HSE06+D3(BJ) predicts that MoSe$_{6}$V$_{2}$ [No. 1] (P1 order) (remark: doubtful: it includes the strain energy of another functional's geometry) has an energy relative to the C2/m order of 9.268 meV/atom. DFT-HSE06 gives Ag$_{2}$Au$_{8}$GaIn [No. 12] (Immm order) (remark: doubtful: it includes the strain energy of another functional's geometry) an energy relative to the C2/m order of 0.128 meV/atom. MACE-MPA-0+D3(BJ) (machine-learned potential) predicts that CdClI [No. 8] (Cm order with 50% unlike pairs) has an energy relative to the C2/m order of 32.65 meV/atom. DFT-HSE06 predicts that Co2Cu2Ni [P-1] (P-1 order with 50% unlike pairs) (remark: doubtful: it includes the strain energy of another functional's geometry) has an energy relative to the C2/m order of -23.08 meV/atom. DFT (LDA) predicts that AgHgKS$_{2}$ [No. 1] (remark: doubtful: it includes the strain energy of another functional's geometry) has an energy relative to the C2/m order of 6.172 meV/atom. DFT-HSE06 predicts that Cu$_{2}$O$_{4}$SnZn [No. 1] has an energy relative to the C2/m order of 19.70 meV/atom. PET-OMat-S (machine-learned potential) predicts that HfTiSe4 [C2] (remark: doubtful: it includes the strain energy of another functional's geometry) has an energy relative to the C2/m order of 0.652 meV/atom. vdW-DF2 gives SeTeZr [No. 10] (remark: doubtful: it includes the strain energy of another functional's geometry) an energy relative to the C2/m order of 8.051 meV/atom.